* short-circuited CoSi2(001)/Hf0.5Zr0.5O2(001)/CoSi2(001) capacitor with a ferroelectric Pca2_1 film and Si-terminated electrodes, 8 cation planes thick, ordered alloy, fluorite-type CoSi2 strained to fit the film, abrupt single-domain model, polarization counted from cubic fluorite, with 1 O removed for each outermost cation at its top interface, polarized away from the top interface, at the interface that the polarization points away from: r2SCAN+rVV10 (remark: not checked against measurements; the electrode is strained by up to 5.1%) areal density of contacts from the film's Hf to the electrode's Si 15.1 per nm², shortest length of contacts from the film's Hf to the electrode's Si 2.88 Å, mean length of contacts from the film's Hf to the electrode's Si 2.94 Å, areal density of contacts from the film's Zr to the electrode's Si 15.1 per nm², shortest length of contacts from the film's Zr to the electrode's Si 2.90 Å, mean length of contacts from the film's Zr to the electrode's Si 2.94 Å